Simulation summary

At the HSE06@PBE level, a (010) slab of SiO2 (space group Cc) (8.7 Å thin film) shows a CBM depth below vacuum of 4.05 eV. Experimentally, SiO2 (amorphous) has an electron affinity of 0.9 eV (300 K, approximate).
At the r²SCAN+D3(BJ) level, a V(Pt)^{0} center (site 3 of 3) in Pt3S2Se4 (space group P3m1) (relative to the pure elements, supercell of 36 atoms) shows a ΔEf of 4.10 eV.
According to DFT-r2SCAN, a neutral Cd vacancy in Cd2SnO4 (space group Fd-3m) (28-atom cell) has a total spin moment ms of the cell of 2 μB and a maximum atom-resolved spin moment of 0.189 μB.
According to DFT-PBE, NiPt3Fe2 (space group P2/m) has an average volume per atom of 13.8 Å³/atom.
According to PET-OMat-S (machine-learned potential), a Si(Ge)^{0} center (site 1 of 2) in Ge5SiN8 (space group I-4) (relative to the pure elements, supercell of 28 atoms) has a ΔEf of -2.31 eV.
At the DFT-PBEsol level, the (11-20) surface of SrCd2Sb2 (space group P-3m1) (4.8 Å film) (remark: doubtful: it includes the strain energy of another functional's geometry) shows a surface energy σ of 0.53 J/m^2.
At the DFT-PBEsol level, an As(Ga)^{0} center in AlGaAs2 (space group P2/m) (relative to the pure elements, supercell of 32 atoms) shows a ΔEf of 1.47 eV.
At the DFT-PBE level, Ge2Si3 (space group C2/m) shows a length of lattice vector a of 6.837 angstrom, a cell parameter along the b axis of 3.947 angstrom and a lattice parameter c of 16.29 angstrom.
According to mBJ, ZrSiO4 (space group I4_1/amd) has a theoretical electronic band gap of 5.74 eV. As measured, ZrSiO4 (I41/amd) has a band gap of 6.5 eV (body-centred tetragonal, approximate experimental value).
According to DFT-r2SCAN, a Bi(Te) center in rock-salt PbTe (space group Fm-3m) (site fraction 1/16) has a theoretical width of the largest electronic gap close to EF of 0.733 eV and a theoretical electronic gap between occupied and empty levels of 0.000 eV. Measurements on undoped PbTe (Fm-3m) find a band gap of 0.29 eV (bulk).
At the PBE+D3(BJ) level, a Pb(Cu) center in AlCuTe2 (space group R-3m) (site fraction 1/7) (remark: doubtful: it includes the strain energy of another functional's geometry) shows a substitution energy E_sub of -0.10 eV.
According to DFT (LDA), a (11-20) slab of AlAuNi2Sb2 (space group R3m) (8.3 Å thin film) (remark: doubtful: it includes the strain energy of another functional's geometry) has a surface energy σ of 1.26 J/m^2.